Computed values

Formula; Symmetry; System; Functional; Remark; Result
bare Ru(0001); -; "reaction AlMe3 → C3H8Al* + H* (by C-H scission; AlMe3 = trimethylaluminium) at a full inhibitor layer of acetic acid (bound by AcOH → C2H3O2* + ½ H2; 7.6 per nm²), less one molecule per cell,, 1.57 nm² cell"; optB88-vdW//r2SCAN+rVV10; "not checked against measurements; an unconfirmed saddle; the inhibitors move aside, over an unknown barrier"; "transition-state energy (relative to the separated reactants) -0.14 eV; activation barrier (from the adsorbed state) 0.61 eV; shift of the transition-state energy by the inhibitor (inhibited less uninhibited surface, each at its best site) 0.96 eV"
additional H atom in a-TaN; -; averaged over the simulated samples; r2SCAN on a learned potential's geometries; a learned potential made the glass; mean hop length along the easiest endless path 1.8 Å
silver at the Σ5 (310)[001] symmetric tilt grain boundary in bcc molybdenum; -; one solute per 0.78 nm² of GB, occupying the Mo site that is most compressed; r²SCAN; this method missed its lab check; segregation energy from a substitutional site in bulk Mo (negative if bound) 0.01 eV
perovskite CaGeO3; -; stress-free, space group Pnma, pseudocubic axes a ≤ b ≤ c, single domain at 0 K and fixed strain; GGA-PBEsol; -; "static permittivity along a 20.0; static permittivity along b 19.3; static permittivity along c 19.3"
alpha-quartz SiO2; P3221; vacancy of Si next to interstitial H, charge -3, C1 symmetry, local vibrational mode: the 2nd highest of 3, a bend or wag of H across its bond to O; r²SCAN; "may depend on the cell's size and k-points; may lie within the host's longitudinal optical band"; "harmonic wavenumber 1259 cm-1; harmonic wavenumber (¹⁸O in place of ¹⁶O at an O 1.05 Å from the defect's H) 1256 cm-1"
intermediate in the aqueous cleavage of the Zn-O bond of Zn(OH)(H2O)2-OSn(OH)3 (a cluster model of an oxide of In, Ga, Zn or Sn, such as IGZO or ITO) by HCl; -; "3 further explicit waters, etchant at 1 mol/L, its parts already together, a path on which the metal first binds the new group; at this point: with the bond whole and a new group other than water on the metal"; ωB97M-V/SMD//B3LYP-D4; -; "Zn-O Wiberg bond order (bond to the leaving group) 0.13; intrinsic atomic orbital charge on the central Zn 1.51 e; intrinsic atomic orbital charge on the leaving O -0.98 e; Zn-Cl Wiberg bond order (new bond) 0.30"
NiCl2* + H* -> NiCl* + HCl* on Al/Ni-terminated NiAl (110); -; -; optB88-vdW//rev-vdW-DF2; the same calculation in rev-vdW-DF2 missed its lab check; activation barrier from the separately adsorbed reactants 1.42 eV
gaseous OsF6; -; name: osmium hexafluoride; ωB97X-D3(BJ); -; "zero-point energy 0.348 eV; highest harmonic wavenumber 766 cm-1"